With r²SCAN+rVV10, we obtain for the point defect Co_Pd in Ti-Pd-In compound Ti6PdIn [Pm-3, no. 200] (1 out of 4) a substitution energy of 1.29 eV.
With DFT (r2SCAN), we obtain for the point defect P_Sn in calcium tin oxide Ca2SnO4 [Pbam, no. 55] (1 out of 4) a substitution energy of 2.13 eV.
With DFT (PBEsol), we obtain for I substituting for Te (5-fold site) in Ge2SbTe4 [P-1] (1 in 20) a substitution energy of -0.58 eV.
With OFR2, we obtain for Cd substituting for Ag (site 13 of 17) in Ag17Cu3 [P1] (1 in 34) (remark: doubtful: it includes the strain energy of another functional's geometry) a substitution energy of -0.17 eV.
With hybrid DFT (HSE06), we obtain for the point defect Ca_Lu in lutetium manganese selenide Lu2MnSe4 [I4_1/amd, no. 141] (1 out of 8) (remark: doubtful: it includes the strain energy of another functional's geometry) a substitution energy of 2.18 eV.
With DFT (PBEsol), we obtain for the point defect Cl_F in strontium yttrium fluoride SrY2F8 [P4/mmm, no. 123] (1 out of 24) a substitution energy of 2.55 eV.
With DFT (PBEsol), we obtain for the point defect W_Ti in titanium aluminum oxide Ti6Al2O [Fm-3m, no. 225] (1 out of 24) (remark: doubtful) a substitution energy of 0.97 eV.
Calculations on the point defect Y_Ca in Ca-Ir-Sn compound Ca2IrSn8 [P4/mmm, no. 123] (1 out of 8) with DFT (LDA) (remark: doubtful: it includes the strain energy of another functional's geometry) yield a substitution energy of -0.09 eV.